Hole carriers in Y₂CuInS₄ (Cmcm, no. 63) was studied in HSE06 + SOC, where its thermoelectric power (TEP) at 600 K with doping of 1e+18 per cubic centimetre equals 534 μV K⁻¹, its thermoelectric power (TEP) at 600 K with doping of 1e+19 per cubic centimetre equals 338 μV K⁻¹, its thermoelectric power (TEP) at 600 K with doping of 1e+20 per cubic centimetre equals 161 μV K⁻¹ and its thermoelectric power (TEP) at 600 K with doping of 1e+21 per cubic centimetre equals 83 μV K⁻¹.
Hole carriers in MgBe₂Te₃ (Cc, no. 9) was studied in HSE06 + SOC, where its thermoelectric power (TEP) at 600 K with doping of 1e+18 per cubic centimetre equals 562 μV K⁻¹, its thermoelectric power (TEP) at 600 K with doping of 1e+19 per cubic centimetre equals 366 μV K⁻¹, its thermoelectric power (TEP) at 600 K with doping of 1e+20 per cubic centimetre equals 185 μV K⁻¹ and its thermoelectric power (TEP) at 600 K with doping of 1e+21 per cubic centimetre equals 63 μV K⁻¹.